Crystal; Symmetry; System; Functional; Remark; Shortest Sb nearest-neighbour distance [Å]; Maximum first-shell Sb–neighbour separation r_max [Å]
monoclinic In3Al5Sb8; No. 8; -; DFT-PBEsol; -; 2.648; 2.809
TaSbO5; P2/m; -; DFT-PBEsol; -; 1.913; 2.054
trigonal In6PAs3Sb2; No. 156; +1.2% biaxial strain in the (0001) plane; DFT-PBE; doubtful: the k-mesh, or the interpolation on it, may be too coarse; 3.101; 3.137
GeBiSbTe4; C2/m; -; DFT-PBEsol; -; 3.009; 3.256
monoclinic InGa3As2Sb2; No. 6; -; DFT-PBEsol; -; 2.623; 2.797
BiSb3SeTe5; Cm; -; PBE+D3(BJ); -; 2.819; 3.208